Calculated properties

CdBa₂S₂F₂ (P-4m2)
functional: r²SCAN with spin–orbit coupling
magnitude of the valence-band spin splitting: 0.00 meV
k-linear spin-splitting coefficient of the valence band: 0.05 eV Å
energy separation of the spin-split conduction bands: 0.00 meV

Fe-Rh-Al compound FeRh₄Al₃ (P4/mmm)
functional: DFT (r2SCAN)
elastic stiffness C11: 372 GPa
elastic stiffness C12: 126 GPa
elastic stiffness C13: 150 GPa
elastic stiffness C33: 347 GPa
elastic stiffness C44: 124 GPa
elastic stiffness C66: 95.9 GPa